formula; symmetry; functional; result
V15MoFe4; P4/mmm; r²SCAN; site moments (Mo) 0.11 μB
Ti11Co4Pd9; Cmmm; r²SCAN; magnetic moment 0.1 μB per atom